First-principles data

r2SCAN+rVV10 run on amorphous hydrogenated silicon carbide (a-SiC:H) containing 42 at.% hydrogen (Si40C44H60 model), reaction Si-Si + H2 → Si-H + H-Si of one molecule with one Si-Si bond, at one 2.28 Å bond picked as typical, with the attacked Si bonded to 2 C and 2 Si, and the leaving Si to 3 C and 1 Si at angles of 103°, 112° and 117° to the bond, with the molecule beside it, before it reacts (remark: the glass is a bond-switching model) finished: distance between the attacked and leaving Si atoms = 2.28 Å, Si–H attack distance (target atom to the attacking atom of the molecule) = 5.30 Å, distance between the molecule's attacking and transferred hydrogen atoms = 0.75 Å, Si···H distance (leaving atom to transferred atom) = 5.41 Å